DFT results

## Ti₄Ni₂P₃ [Amm2, no. 38]
PBEsol results
net magnetic moment: 0.00 μB per atom

## NaNi₆Ge₄ [P6̄m2, no. 187]
r2SCAN results
net magnetic moment: 0.00 μB per atom

## β-MgMoO4 [C2/m]
r2SCAN0 results
net magnetic moment: 0.00 μB per atom

## MgTaPd₆ [P4/mmm, no. 123]
r2SCAN results
net magnetic moment: 0.00 μB per atom

## YAsO₃ [R3m, no. 160]
r2SCAN results
net magnetic moment: 0.00 μB per atom

## Sc₂SnTe₄ [Pnma, no. 62]
r2SCAN+rVV10 results
net magnetic moment: 0.00 μB per atom

## Ca₃Ga₂Ge₄O₁₄ [C2, no. 5]
r2SCAN results
net magnetic moment: 0.00 μB per atom

## NdCu₄Si₂ [P4₂/mnm, no. 136]
r2SCAN results
remark: 4f moments left out
net magnetic moment: 0.00 μB per atom

## MnFe₇ [I4/mmm, no. 139]
r2SCAN results
net magnetic moment: 2.79 μB per atom

## NbS [P6̄m2, no. 187]
r2SCAN+rVV10 results
net magnetic moment: 0.00 μB per atom

## Fe2Pd5 [C2/c]
r2SCAN results
net magnetic moment: 1.18 μB per atom

## La₂Hg₃O₆ [R3̄c, no. 167]
r2SCAN results
net magnetic moment: 0.00 μB per atom

## BaMg₄Ge₂ [P4₂/mnm, no. 136]
PBEsol results
net magnetic moment: 0.00 μB per atom

## Ca2PdGe3 [P6/mmm]
r2SCAN results
net magnetic moment: 0.00 μB per atom

## In₂TeS₄ [Pnna, no. 52]
r2SCAN+rVV10 results
net magnetic moment: 0.00 μB per atom

## Zr₇Pd₁₆Ga₈Sb [Fm3̄m, no. 225]
PBEsol results
net magnetic moment: 0.00 μB per atom